First-principles data

At the r²SCAN level, BaLa2Zn2 [Cmmm] shows an average DOS within approximately ±0.2 eV of the Fermi level of 1.357 states/eV per atom.
According to HSE03, rhodium (Rh) [P63/mmc, No. 194] (biaxially strained by -1% in the (0001) plane) has an average DOS within approximately ±0.2 eV of the Fermi level of 1.169 states/eV per atom and a mean carrier speed at the Fermi energy of 4.538 10⁵ m/s.
At the HSE06+D3(BJ) level, 2H-TaS2 [P63/mmc] (-1.5% biaxial strain in the (0001) plane) shows an average DOS within approximately ±0.2 eV of the Fermi level of 0.577 states/eV per atom, a ΔE vs. the undeformed cell of 7.772 meV per atom and an average in-plane stress (tensile positive) of -4.742 GPa.
According to HSE, YC [R-3m] has an average DOS within approximately ±0.2 eV of the Fermi level of 0.288 states/eV per atom and a mean carrier speed at the Fermi energy of 3.801 10⁵ m/s.
At the LDA level, ZnRh2Mo [I4/mmm, No. 139] (cell parameters taken from TaRh2Zn) shows an average DOS within approximately ±0.2 eV of the Fermi level of 1.007 states/eV per atom and a mean carrier speed at the Fermi energy of 2.768 10⁵ m/s.
At the GGA-PBEsol level, Zr4CN2O [P2/m, No. 10] shows an average DOS within approximately ±0.2 eV of the Fermi level of 0.299 states/eV per atom, a Hill shear modulus of 143.8 GPa, a Young's modulus E in the Hill approximation of 360.4 GPa, a ν_VRH of 0.253, a vL (polycrystal) of 7.743 km s⁻¹ and a transverse acoustic velocity vT in polycrystalline form of 4.454 km s⁻¹.
At the HISS level, Pt2Zr [I4/mmm, No. 139] shows an average DOS within approximately ±0.2 eV of the Fermi level of 0.371 states/eV per atom and a mean carrier speed at the Fermi energy of 4.833 10⁵ m/s.
According to GGA-PBEsol, TiNb3C3 [R3m] has an average DOS within approximately ±0.2 eV of the Fermi level of 0.508 states/eV per atom.